DFT results

SevenNet-l3i5 (machine-learned potential) predicts that a neutral W vacancy in Ti3WAl2 [P4/mmm] (24-atom cell, from the pure elements) has an E_f of 2.3 eV.

HSE gives a neutral N vacancy (next to 1 Si) in Mg2SnSiN4 [P2221] (32-atom cell, from the pure elements) an E_f of 3.3 eV.